First-principles data

DFT (PBEsol) gives the (100) facet of BaNiGa3 [I4mm, no. 107] (6.6 Å thick) a calculated bandgap of 0.00 eV. HSE12 gives the (10-10) facet of Ir2B3 [P6_3/mmc, no. 194] (10.7 Å thick) a calculated bandgap of 0.00 eV. HSE06 hybrid DFT predicts that GdY2Zn6Al6 [Fmmm, no. 69] has a calculated bandgap of 0.00 eV. DFT-LDA gives HPN2 [P2_12_12_1, no. 19] a calculated bandgap of 4.77 eV.